Simulation summary

Q: What does MACE-MPA-0 (machine-learned potential) give for Y2ScNbO7 (Cmcm)?
A: The ΔEf is -3.31 eV atom⁻¹.

Q: What does LDA give for S6Sn2V (R-3) (remark: doubtful: it includes the strain energy of another functional's geometry)?
A: The ΔEf is -0.60 eV atom⁻¹.

Task: estimate the optB88-vdW result for Ta4VMn5 (P4/mmm) (remark: doubtful: it includes the strain energy of another functional's geometry).
Answer: ΔEf -0.26 eV atom⁻¹

Q: What does PBEsol give for AuCuIn2Si4 (P3m1)?
A: The ΔEf is 0.22 eV atom⁻¹.

Q: What does PET-OMat-S (machine-learned potential) give for Fe6Ge6Mn (P6/mmm)?
A: The ΔEf is -0.10 eV atom⁻¹.

Task: estimate the HSE06 result for Ge4PbS2Te3 (Cm) (remark: doubtful: it includes the strain energy of another functional's geometry).
Answer: ΔEf -0.12 eV atom⁻¹

Q: What does r2SCAN give for LuTaO4 (Cmc21)?
A: The ΔEf is -3.45 eV atom⁻¹.

Task: estimate the LAK result for KNa4Cl5 (Immm) (remark: doubtful: it includes the strain energy of another functional's geometry).
Answer: ΔEf -2.17 eV atom⁻¹